First-principles data

SevenNet-l3i5+D3(BJ) (machine-learned potential) predicts that Br8 Cd1 Na6 (Fm-3m) has a formation energy from the elements of -1.6 eV atom⁻¹.

PBE+D4 predicts that a sheet of AlCl3 (C2/m) (1 layer) (remark: doubtful: it includes the strain energy of another functional's geometry) has a formation energy from the elements of -1.6 eV atom⁻¹.

PET-OMat-S (machine-learned potential) predicts that In2Al3P5 (Imm2) has a formation energy from the elements of -0.5 eV atom⁻¹.

SCAN gives Ge2 S2 Sc2 Se3 (P-3m1) (remark: doubtful: it includes the strain energy of another functional's geometry) a formation energy from the elements of -1.1 eV atom⁻¹.

DFT (r2SCAN) predicts that Si4 V1 W1 (C2/m) has a formation energy from the elements of -0.4 eV atom⁻¹.

MACE-MPA-0 (machine-learned potential) predicts that Al1 Au2 Mg1 (P6$_3$/mmc) has a formation energy from the elements of -0.5 eV atom⁻¹.

PET-OMat-S (machine-learned potential) gives ordered TiTa$_{0.5}$Nb$_{0.5}$Co$_6$ (I4/mmm) a formation energy from the elements of -0.2 eV atom⁻¹.

MACE-MPA-0 (machine-learned potential) gives Ga1 Ru3 (I4/mmm) a formation energy from the elements of 0.0 eV atom⁻¹.

DFT (PBE) gives O6 Pb1 Sn1 Ti1 Zr1 (Imm2) (remark: doubtful: it includes the strain energy of another functional's geometry) a formation energy from the elements of -2.3 eV atom⁻¹.

revPBE predicts that dialuminum trisulfide (R-3c) (remark: doubtful: it includes the strain energy of another functional's geometry) has a formation energy from the elements of -0.9 eV atom⁻¹. When Al2S3 (P61) is measured, the formation enthalpy is -172.9 kcal/mol (298 K, combustion microbomb calorimetry).

DFT (r2SCAN) gives C1 N3 Ti4 (R-3m) a formation energy from the elements of -1.8 eV atom⁻¹.

MACE-MPA-0 (machine-learned potential) predicts that ordered ZnSn$_{0.5}$Ge$_{0.5}$O$_3$ (Ima2) has a formation energy from the elements of -1.6 eV atom⁻¹.

DFT (PBEsol) gives In1 Y2 (P6$_3$/mmc) a formation energy from the elements of -0.4 eV atom⁻¹.

PBE+D3(BJ) predicts that PbSn3O8 (Cmmm) (remark: doubtful: it includes the strain energy of another functional's geometry) has a formation energy from the elements of -1.6 eV atom⁻¹.

LAK predicts that Al10 In1 N12 Y1 (P-1) has a formation energy from the elements of -1.1 eV atom⁻¹.

DFT (PBEsol) predicts that Hg1 Pb2 Se1 Sn1 Te3 (Pm) has a formation energy from the elements of -0.3 eV atom⁻¹.